First-principles data

At the DFT-r2SCAN level, W3B [Cmcm] shows an E_form of -0.12 eV/atom.

According to DFT-r2SCAN, a MoPtPdNi(110) slab [P4mm, no. 99] (5.7 Å film) has a γ_surf of 2.36 J m⁻².

According to BEEF-vdW, a sheet of ZrBrCl [R3m] (1 layer) has a cleavage energy of 0.22 J m⁻².

At the DFT-r2SCAN level, Sb4TeSe3Br4 [P3m1, no. 156] shows a mh* (harmonic average over directions) of 0.866 m0.

At the PBEsol+D3(BJ) level, a K2SCl4Br2(101) slab [I4/m, no. 87] (11.3 Å film) shows an electron affinity χ of 4.19 eV.

At the DFT-HSE06 level, a RbKBi2O4(100) slab [C2, no. 5] (9.8 Å film) shows a mean nearest-neighbour distance of 2.220 Å, a film thickness measured between the outermost atomic centers of 8.793 Å and a minimum distance between any two atoms of 2.043 Å.

According to HISS, a substitutional antimony impurity at the sulfur site (SbS) (site 3 of 7) in Cd4HgZn2S7 [Cm, no. 8] (1 in 21) (remark: doubtful) has a calculated largest energy gap near the Fermi level of 1.158 eV.

According to HSEsol, the (001) surface of celestine (SrSO4) [Pnma] (6.9 Å film) has an ionization potential of 8.39 eV.